{"compound": "AgZn2AlS4", "space_group": "I-42m", "method": "r2SCAN-L", "electron effective mass [electron masses]": 0.22}
{"compound": "ordered In0.2Al0.8P0.8As0.2", "space_group": "R3m", "method": "r²SCAN", "electron effective mass [electron masses]": 0.34}
{"compound": "MgAg2GeSe4", "space_group": "I-4", "method": "PBEsol", "electron effective mass [electron masses]": 0.07}
{"compound": "CaPb2SnTe3S", "space_group": "Pm", "method": "r²SCAN", "electron effective mass [electron masses]": 0.31}